First-principles data

1. perovskite phase of PbTiO₃, (110) film at -2% biaxial strain, space group Pm, pseudocubic axes a ≤ b: LDA (remark: not checked against measurements; the cell is polar, so this may be a frozen ferroelectric's response; one mode may be slightly unstable) point-charge polarization with formal ionic charges 43.0 μC/cm²